First-principles data

When the aqueous oxidation of the Si-Si bond of SiH(GeH3)2-SiH3 (a cluster model of SiGe) by peracetic acid (3 further explicit waters, etchant at 1 mol/L, one-step oxidation) is calculated with ωB97M-V/SMD//B3LYP-D4 (remark: this method missed its lab check), the Gibbs energy of the reactant complex relative to the separated reactants (25 °C) is 22.6 kJ/mol, the Gibbs energy of the transition state relative to the separated reactants (2 Si-O bonds form, Si-Si breaks, O-O breaks and 2 H transfers, 25 °C) is 114.6 kJ/mol and the Gibbs energy of the product complex relative to the separated reactants (25 °C) is -461.7 kJ/mol. We ran ωB97M-V/SMD//B3LYP-D4 on Mo–O bond cleavage in MoO2(OH)-OMoO2OH (a cluster model of MoO3) by F⁻ in aqueous solution (3 further explicit waters, etchant at 1 mol/L, a path on which the metal first binds the new group) (remark: this method missed its lab check; includes the metal's uptake of water; the metal may hold too few waters; forms with a further bridge, which can be much lower, were left out) and found that its Gibbs energy of the reactant complex relative to the separated reactants (25 °C) is -19.0 kJ/mol, its Gibbs energy of the first transition state relative to the separated reactants (Mo-F forms and H transfer, 25 °C) is -6.9 kJ/mol, its Gibbs energy of the intermediate relative to the separated reactants (with the bond whole and a new group other than water on the metal, 25 °C) is -29.8 kJ/mol and its Gibbs energy of the product complex relative to the separated reactants (25 °C) is -10.8 kJ/mol. When the aqueous SiCl3-Cl + F⁻ reaction (Si–Cl scission) (3 further explicit waters, etchant at 1 mol/L, associative path) is calculated with LC-ωPBE-D3(BJ)/SMD//B3LYP-D4 (remark: this method missed its lab check), the Gibbs energy of the reactant complex relative to the separated reactants (25 °C) is 38.7 kJ/mol, the Gibbs energy of the intermediate relative to the separated reactants (adduct, 25 °C) is -24.2 kJ/mol, the Gibbs energy of the second transition state relative to the separated reactants (Si-Cl breaks, 25 °C) is -6.8 kJ/mol and the Gibbs energy of the product complex relative to the separated reactants (25 °C) is -55.1 kJ/mol. When the aqueous cleavage of the Si-O bond of Si(SiH3)3-OH (a cluster model of silicon) by F⁻ (3 further explicit waters, etchant at 1 mol/L, associative path) is calculated with PBE0-D3(BJ)/SMD//B3LYP-D4 (remark: this method missed its lab check), the Gibbs energy of the reactant complex relative to the separated reactants (25 °C) is 16.5 kJ/mol, the Gibbs energy of the first transition state relative to the separated reactants (Si-F forms, 25 °C) is 51.5 kJ/mol, the Gibbs energy of the intermediate relative to the separated reactants (adduct, 25 °C) is 47.8 kJ/mol, the Gibbs energy of the second transition state relative to the separated reactants (Si-O breaks and 2 H transfers, 25 °C) is 82.3 kJ/mol and the Gibbs energy of the product complex relative to the separated reactants (25 °C) is 49.4 kJ/mol. When the aqueous cleavage of the Si-O bond of Si(OH)3-OSiH3 (a cluster model of SiO2) by OH⁻ (no further explicit waters, etchant at 1 mol/L, associative path) is calculated with DLPNO-CCSD(T)/CBS//B3LYP-D4 plus ωB97M-V/SMD solvation (remark: this method missed its lab check; with so few waters the separated reactants lie too high, so the etchant seems too reactive), the Gibbs energy of the reactant complex relative to the separated reactants (25 °C) is -52.7 kJ/mol, the Gibbs energy of the first transition state relative to the separated reactants (Si-O forms, 25 °C) is 4.1 kJ/mol, the Gibbs energy of the intermediate relative to the separated reactants (adduct, 25 °C) is -44.5 kJ/mol, the Gibbs energy of the second transition state relative to the separated reactants (Si-O breaks, 25 °C) is -20.2 kJ/mol and the Gibbs energy of the product complex relative to the separated reactants (25 °C) is -46.8 kJ/mol. We ran LC-ωPBE-D3(BJ)/SMD//B3LYP-D4 on the aqueous cleavage of the Si-B bond of SiH2(OH)-BH3⁻ (a cluster model of boron-doped silicon) by HF (3 further explicit waters, etchant at 1 mol/L, direct path with no adduct) (remark: this method missed its lab check) and found that its Gibbs energy of the reactant complex relative to the separated reactants (25 °C) is 20.1 kJ/mol, its Gibbs energy of the first transition state relative to the separated reactants (H transfer, 25 °C) is 75.5 kJ/mol, its Gibbs energy of the intermediate relative to the separated reactants (with the bond whole, 25 °C) is 21.8 kJ/mol and its Gibbs energy of the product complex relative to the separated reactants (25 °C) is -77.5 kJ/mol. When the aqueous cleavage of the Si-Si bond of Si(SiH3)(PH2)(OH)-SiH3 (a cluster model of silicon with phosphorus) by HF (3 further explicit waters, etchant at 1 mol/L, associative path) is calculated with ωB97M-V/C-PCM//B3LYP-D4 (remark: this method missed its lab check), the Gibbs energy of the reactant complex relative to the separated reactants (25 °C) is 24.9 kJ/mol, the Gibbs energy of the first transition state relative to the separated reactants (Si-F forms and 2 H transfers, 25 °C) is 71.5 kJ/mol, the Gibbs energy of the intermediate relative to the separated reactants (adduct, 25 °C) is 59.5 kJ/mol, the Gibbs energy of the second transition state relative to the separated reactants (Si-Si breaks and 2 H transfers, 25 °C) is 102.9 kJ/mol and the Gibbs energy of the product complex relative to the separated reactants (25 °C) is -92.7 kJ/mol. We ran LC-ωPBE-D3(BJ)/SMD//B3LYP-D4 on the aqueous cleavage of the Si-Si bond of Si(OH)F2-SiH3 (a cluster model of silicon) by F⁻ (3 further explicit waters, etchant at 1 mol/L, associative path) (remark: this method missed its lab check) and found that its Gibbs energy of the reactant complex relative to the separated reactants (25 °C) is 15.7 kJ/mol, its Gibbs energy of the first intermediate relative to the separated reactants (adduct, 25 °C) is -3.7 kJ/mol, its Gibbs energy of the second transition state relative to the separated reactants (Si-Si breaks, 25 °C) is 87.3 kJ/mol, its Gibbs energy of the second intermediate relative to the separated reactants (with the bond broken and a new group on the center, 25 °C) is 69.0 kJ/mol, its Gibbs energy of the third transition state relative to the separated reactants (2 H transfers, 25 °C) is 70.8 kJ/mol and its Gibbs energy of the product complex relative to the separated reactants (25 °C) is -107.1 kJ/mol.